First-principles data

HSE06 on r²SCAN+rVV10 geometries run on (Ca, Hf)-codoped w-GaN with Ca on 25% and Hf on 25% of cation sites, unstressed, one Ga24Ca12Hf12N48 SQS, +P to −P along the lowest unconstrained path located, 48 f.u. switched (remark: not checked against measurements) finished: ferroelectric switching barrier = 45.0 meV per formula unit
r²SCAN run on wurtzite ZnO alloyed with Mg at 16.7% of the cation sites, (0001)-oriented film at +1% epitaxial strain, biaxial, one Zn40Mg8O48 special quasirandom structure, uniform switching through the hexagonal layered (h-BN-type) phase (remark: not checked against measurements) finished: ferroelectric switching barrier = 175.5 meV per formula unit, ΔE(reversed − initial), same dopant site occupancy = -0.1 meV per formula unit
r²SCAN run on polar orthorhombic (Pca21) HfO2 with Ba on 3.12% of the cation sites and compensating vacancies on 1.56% of the O sites, (111) epitaxial film, -1% biaxial strain, alloy modeled by one Hf31BaO63 SQS, polarization reversal of 32 formula units along the lowest path found without constraints (remark: not checked against measurements) finished: ferroelectric switching barrier = 39.4 meV per formula unit
r²SCAN run on o-HfO2 (Pca2₁, polar) with 6.25% of O sites vacant and uncompensated, unclamped Hf32O60 supercell, homogeneous polarization inversion that interconverts the polar and nonpolar layers (remark: not checked against measurements) finished: ferroelectric switching barrier = 73.6 meV per formula unit, ΔE(reversed − initial), same dopant site occupancy = 24.7 meV per formula unit, half the switched polarization along c = 52.4 μC cm⁻²
PBEsol run on HfO2 in the polar orthorhombic Pca2_1 structure doped with Sn at 3.12% of cation sites and containing uncompensated O vacancies at 3.12% of O sites, zero external stress, single Hf31SnO62 SQS cell, concerted ferroelectric switching by O migration across the cation layers via Pbcm (remark: not checked against measurements) finished: ferroelectric switching barrier = 168.2 meV per formula unit, ΔE(reversed − initial), same dopant site occupancy = 37.3 meV per formula unit, half the switched polarization along c = 69.3 μC cm⁻²
PBEsol run on ZrO2:Ti (Pca2₁, Ti on 6.25% of cation sites), biaxially strained (0%) (111) film, single Zr30Ti2O64 SQS, coherent polarization reversal, O-crossing path through Pbcm (cation planes traversed) (remark: not checked against measurements) finished: ferroelectric switching barrier = 124.6 meV per formula unit, ΔE(reversed − initial), same dopant site occupancy = 0.2 meV per formula unit, half the switched polarization along c = 67.8 μC cm⁻²
LDA run on polar orthorhombic (Pca21) Hf0.5Zr0.5O2 with Ca on 3.12% of the cation sites and compensating vacancies on 1.56% of the O sites, (001) epitaxial film, +3% biaxial strain, alloy modeled by one Zr16Hf15CaO63 SQS, polarization reversal of 32 formula units along the lowest path found without constraints (remark: not checked against measurements; the path passes a structure below both polar states; its saddle is one of uniform reversal) finished: ferroelectric switching barrier = 11.1 meV per formula unit
LDA run on Hf0.5Zr0.5O2:Ge (Pca2₁, Ge on 6.25% of cation sites), biaxially strained (0%) (111) film, single Hf15Zr15Ge2O64 SQS, coherent polarization reversal, O-crossing path through Pbcm (cation planes traversed) (remark: not checked against measurements) finished: ferroelectric switching barrier = 156.3 meV per formula unit, ΔE(reversed − initial), same dopant site occupancy = 1.1 meV per formula unit, half the switched polarization along c = 75.1 μC cm⁻²
r²SCAN run on polar orthorhombic (Pca21) HfO2 with Ce on 25% of the cation sites, stress-free, one quasi-random Hf24Ce8O64 cell, uniform polarization reversal with the polar and spacer layers swapping roles (remark: not checked against measurements) finished: ferroelectric switching barrier = 33.6 meV per formula unit, ΔE(reversed − initial), same dopant site occupancy = 13.7 meV per formula unit, half the switched polarization along c = 40.4 μC cm⁻²
r²SCAN run on wurtzite Al0.75Sc0.25N alloyed with Y at 16.7% of the cation sites, (0001)-oriented film at +1% epitaxial strain, biaxial, one Al28Sc12Y8N48 special quasirandom structure, uniform switching through the hexagonal layered (h-BN-type) phase (remark: not checked against measurements) finished: ferroelectric switching barrier = 194.6 meV per formula unit, ΔE(reversed − initial), same dopant site occupancy = -1.1 meV per formula unit
PBEsol run on wurtzite AlN alloyed with La at 8.33% of the cation sites, (0001)-oriented film at +2% epitaxial strain, biaxial, one Al44La4N48 special quasirandom structure, uniform switching through the hexagonal layered (h-BN-type) phase (remark: not checked against measurements) finished: ferroelectric switching barrier = 283.5 meV per formula unit, ΔE(reversed − initial), same dopant site occupancy = 0.9 meV per formula unit, half the switched polarization along c = 116.2 μC cm⁻²
LDA run on polar orthorhombic (Pca21) Hf0.5Zr0.5O2 with Ga on 6.25% of the cation sites and compensating vacancies on 1.56% of the O sites, ε = 0% (biaxial), (001) film, Hf15Zr15Ga2O63 SQS supercell, uniform P reversal, spacer and polar layers trading places (remark: not checked against measurements) finished: ferroelectric switching barrier = 41.6 meV per formula unit, ΔE(reversed − initial), same dopant site occupancy = 23.8 meV per formula unit, half the switched polarization along c = 48.4 μC cm⁻²
PBEsol run on polar orthorhombic (Pca21) ZrO2 with Gd on 6.25% of the cation sites and compensating vacancies on 1.56% of the O sites, biaxially strained (+1%) (111) film, single Zr30Gd2O63 SQS, coherent polarization reversal, O-crossing path through Pbcm (cation planes traversed) (remark: not checked against measurements) finished: ferroelectric switching barrier = 153.4 meV per formula unit, ΔE(reversed − initial), same dopant site occupancy = 7.0 meV per formula unit, half the switched polarization along c = 68.6 μC cm⁻²
HSE06 on r²SCAN+rVV10 geometries run on polar orthorhombic ZrO2 (space group Pca2₁), coherent (nucleation-free) switching via the tetragonal phase, (001) film, -1% biaxial strain (remark: not checked against measurements) finished: ferroelectric switching barrier = 42.6 meV per formula unit
PBEsol run on P6_3mc ZnO, (0001) film strained biaxially by -3%, single-domain switching through the nonpolar layered hexagonal structure (remark: not checked against measurements) finished: ferroelectric switching barrier = 442.9 meV per formula unit
LDA run on wurtzite Ga0.75Sc0.25N with In on 2.08% of the cation sites, stress-free, one quasi-random Ga35Sc12InN48 cell, lowest unconstrained path found for polarization reversal in 48 formula units (remark: not checked against measurements) finished: ferroelectric switching barrier = 93.3 meV per formula unit
LDA run on wurtzite AlN alloyed with Lu at 8.33% of the cation sites, (0001) epitaxial film, +3% biaxial strain, alloy modeled by one Al44Lu4N48 SQS, polarization reversal of 48 formula units along the lowest path found without constraints (remark: not checked against measurements) finished: ferroelectric switching barrier = 65.8 meV per formula unit
r²SCAN run on polar orthorhombic (Pca21) HfO2 with Lu on 12.5% of the cation sites and Nb on 12.5% of the cation sites, stress-free, one quasi-random Hf24Lu4Nb4O64 cell, lowest unconstrained path found for polarization reversal in 32 formula units (remark: not checked against measurements) finished: ferroelectric switching barrier = 44.5 meV per formula unit
r²SCAN run on Hf0.5Zr0.5O2 in the polar orthorhombic Pca2_1 structure doped with Sn at 6.25% of cation sites and containing uncompensated O vacancies at 1.56% of O sites, zero external stress, single Hf15Zr15Sn2O63 SQS cell, concerted ferroelectric switching by O migration across the cation layers via Pbcm (remark: not checked against measurements) finished: ferroelectric switching barrier = 152.9 meV per formula unit, ΔE(reversed − initial), same dopant site occupancy = 1.9 meV per formula unit, half the switched polarization along c = 69.3 μC cm⁻²
PBEsol run on wurtzite Al0.83Sc0.17N alloyed with In at 4.17% of the cation sites, σ = 0, Al38Sc8In2N48 SQS (one configuration), homogeneous P reversal, wurtzite → h-BN-like → inverted wurtzite (remark: not checked against measurements) finished: ferroelectric switching barrier = 141.9 meV per formula unit, ΔE(reversed − initial), same dopant site occupancy = 0.7 meV per formula unit, half the switched polarization along c = 122.7 μC cm⁻²
HSE06 on r²SCAN+rVV10 geometries run on polar orthorhombic (Pca21) Hf0.5Zr0.5O2 with Pb on 9.38% of the cation sites and compensating vacancies on 4.69% of the O sites, zero external stress, single Zr15Hf14Pb3O61 SQS cell, concerted ferroelectric switching by O migration across the cation layers via Pbcm (remark: not checked against measurements) finished: ferroelectric switching barrier = 141.5 meV per formula unit
r²SCAN+rVV10 run on (Mg, Hf)-codoped w-AlN with Mg on 8.33% and Hf on 8.33% of cation sites, σ = 0, Al40Mg4Hf4N48 SQS (one configuration), homogeneous P reversal, wurtzite → h-BN-like → inverted wurtzite (remark: not checked against measurements) finished: ferroelectric switching barrier = 150.0 meV per formula unit, ΔE(reversed − initial), same dopant site occupancy = 4.2 meV per formula unit, half the switched polarization along c = 124.1 μC cm⁻²
HSE06 on r²SCAN+rVV10 geometries run on polar orthorhombic (Pca21) ZrO2 with Y on 6.25% of the cation sites and Ta on 6.25% of the cation sites, stress-free cell, one SQS of composition Zr28Y2Ta2O64, uniform +P to -P reversal, polar ↔ spacer layers (remark: not checked against measurements; the band's highest image may be no saddle; may be too low, as this method's own top may lie elsewhere; another path to the same state is lower) finished: ferroelectric switching barrier = 34.5 meV per formula unit
HSE06 on r²SCAN+rVV10 geometries run on Pca2_1 Hf0.5Zr0.5O2:(Gd,Ti) with 6.25% Gd and 3.12% Ti on the cation sublattice and 1.56% charge-compensating V_O on the O sublattice, zero external stress, single Zr15Hf14Gd2TiO63 SQS cell, concerted ferroelectric switching by O migration across the cation layers via Pbcm (remark: not checked against measurements) finished: ferroelectric switching barrier = 161.7 meV per formula unit